Computed values

* low-cristobalite SiO2 (101) facet terminated by single silanols at 4.9/nm², Si atom (in C3H11HfO3Si; bonded to O and 3 C) of the adsorbed product of the step Hf-O-H* + SiMe3(NMe2) → Hf-O-SiMe3* + HNMe2 (earlier: HfCl4 binds at O-H and loses Cl as HCl, then H2O replaces the grafted group's Cl with OH, releasing HCl (three times)), coverage 0.61 per nm²: r2SCAN on r2SCAN+rVV10 geometries (remark: the product may have lower forms) initial-state Bader charge of Si (no core hole) 2.90 e, Bader charge of Si with the core hole (hole charge included) 2.25 e, Bader electrons gained by the adsorbate upon core-hole creation (overestimates the charge transfer) 0.09
* clean NiSi(010) surface (indexed in Pnma with b as the shortest axis), surface Si atom (bonded to 4 Ni and Si, and to Pt of the adsorbate; 0.2 Å above the adsorbate-free surface's top heavy atom) beside intact adsorbed Pt(MeCp)Me3, coverage 0.89 per nm²: r2SCAN on r2SCAN+rVV10 geometries (remark: the thin slab distorts; the surface is metastable, as it has a lower form; partly dissociated, with a bond stretched by over 18%; at best metastable, as a reacted form is lower) initial-state Bader charge of Si (no core hole) 0.35 e, Bader charge of Si with the core hole (hole charge included) -0.45 e
* clean Si(100)-p(2×2) surface with asymmetric dimers, surface Si atom (bonded to 3 Si, and to Cl of the adsorbate; 0.3 Å below the adsorbate-free surface's top heavy atom; one of 2 alike) beside reacted Cl2 (split into 2 × Cl (on Si)), coverage 0.85 per nm²: r2SCAN on r2SCAN+rVV10 geometries (remark: other products may be lower) initial-state Bader charge of Si (no core hole) 0.70 e, Bader charge of Si with the core hole (hole charge included) -0.50 e, CLS_max − CLS_min for Si 2p3/2 over like atoms (initial state) 0.27 eV
* β-silicon nitride, Sb atom occupying a N lattice site, charge +2, on the N site with 3 Si at 1.73 Å, atom: Si with 3 N at 1.69 to 1.70 Å and 1 Sb at 2.36 Å, 2.4 Å from the defect: r2SCAN ground-state partial charge on silicon from Bader analysis 2.91 e, Bader charge difference Δq of Si (defective minus pristine crystal) -0.17 e
* 4H-silicon carbide (space group P63mc), C–H defect pair (C_Si–H_i), 4H polytype, charge -1, on the Si site with 4 C at 1.88 to 1.89 Å: r2SCAN average net Bader charge of 3 silicon atoms at a distance of 3.2 Å from the defect centre 2.74 e, average net Bader charge of 2 carbon atoms at a distance of 4.7 Å from the defect centre -2.74 e